Computed values

1. CdSbSe2I [C2/m]: DFT (r2SCAN) theoretical least direct gap 1.45 eV
2. monoclinic LiAlH$_4$ [P2$_1$/c]: hybrid DFT (HSE06) theoretical least direct gap 5.45 eV